Calculated properties

Calculations on C substituting for B (site 2 of 3) in hP12-WB2 (space group P63/mmc) (1 in 32) with GGA-PBE yield a lattice parameter a of 3.008 Å, a c-axis lattice parameter of 14.13 Å, an avg. dopant–NN distance (3 neighbors) of 1.689 Å and a volume change per atom of -0.256 %.

With GGA-PBE, we obtain for Ge3Sn3N8 (space group C2) a mean atomic volume of 13.4 Å³ per atom.

With GGA-PBEsol, we obtain for PdPt3Se4S4 (space group P-1, #2) an E_mix (ref. PdSeS and PtSeS, both P21/c) of -0.963 meV/atom.

Calculations on the (0001) surface of SrCd2P2 (space group P-3m1) (22.0 Å film) with PW91 (remark: doubtful: it includes the strain energy of another functional's geometry) yield a γ_surf of 0.54 J/m².